First-principles data

DFT-HSE06 gives GaAlIn3Sc3N8 [P2/m] (remark: doubtful: it includes the strain energy of another functional's geometry) an E_mix (ref. Sc3In3Ga2N8 and Sc3In3Al2N8, both P2/m) of 0.135 meV per atom.